DFT results

formula; method; remark; electronic contribution to the reaction energy [eV]; ΔG at 200 °C with each gas at 1 bar [eV]; ΔG at 300 °C with each gas at 1 bar [eV]; ΔG at 400 °C with each gas at 1 bar [eV]
WBr5 + 5/3 (CH3)2NNH2 → W + 5/3 CH3NCH2 + 5/6 N2 + 5 HBr (W solid, all other species in the gas phase); rev-vdW-DF2; this method missed its lab check, putting depositions too far uphill; 1.84; -2.16; -2.84; -3.52